## MgCd₂PbSSe₃ in Pm, keeping the MgCd₂HgSSe₃ lattice
optB88-vdW results
calculated energy gap: 0.29 eV

## MgCdSe₂ in R3m, ε_[0001] = -1.2%, uniaxial
B3LYP results
calculated smallest direct gap: 2.648 eV

## InGa₂ in I4/mmm
GGA-PBEsol results
resistivity–mean free path product in the basal plane: 6.161 10⁻¹⁶ Ω m²
ρ0 × λ (∥ c): 7.556 10⁻¹⁶ Ω m²

## In3AlAs4 in P3m1
GGA-PBEsol results
mean atomic volume: 26.8 Å3/atom